compound & space group & functional & result \\
\hline
IrLi3Na2O6 & C2/m & r2SCAN & ΔHf -1.53 eV atom⁻¹ \\
RuSr3LiO6 & R-3c & r2SCAN & 4d-projected electron count per Ru site in the occupied bands 5.6; barycentre of the filled part of the Ru 4d band referenced to the valence band edge Ev -3.98 eV; 2p-projected electron count per O site in the occupied bands 5.1; barycentre of the filled part of the O 2p band referenced to the valence band edge Ev -2.18 eV \\